Calculated properties

Compound & Symmetry & Functional & Volume [Å^3/atom] \\
\hline
monoclinic Hf$_2$ZrSiO$_8$ & No. 6 & DFT (PBEsol) & 11 \\